Q: What does r2SCAN+rVV10 give for C₁₄H₁₀O₄S₂ (space group C2/c)?
A: The hole effective mass along [101̄] is 1.6 m_e and the hole effective mass along [010] is 2.0 m_e.

Q: What does r2SCAN + spin-orbit coupling give for triclinic H₈Mo₄N₂O₁₃?
A: The VB spin splitting is 0.00 meV, the valence-band spin-splitting constant is 0.00 eV Å, the conduction band spin-splitting energy is 0.00 meV and the conduction-band spin-splitting constant α is 0.00 eV Å.

Task: estimate the r²SCAN result for AlGeMn₆ (space group P4/mmm).
Answer: optical absorption per unit volume of a small spherical particle in water between 400 and 700 nm 14 μm²/μm³ and optical absorption per unit volume of a small spherical particle in water between 700 and 1350 nm 5.3 μm²/μm³

Q: What does r²SCAN give for Ba2CaSn2 (space group C2/m)?
A: The C44 is 18.1 GPa, the C55 is 21.4 GPa, the C66 is 24.5 GPa, the C15 is -2.3 GPa, the C25 is 2.6 GPa and the C35 is -4.3 GPa.